First-principles data

| formula | space group | system | functional | volume [A^3/atom] |
|---|---|---|---|---|
| tetragonal EuSi3 | P4/mmm, No. 123 | - | SevenNet-l3i5 (machine-learned potential) | 18.8 |
| tetragonal LaNbSe4 | P-4m2, No. 115 | at 3 GPa | DFT (PBEsol) | 24.0 |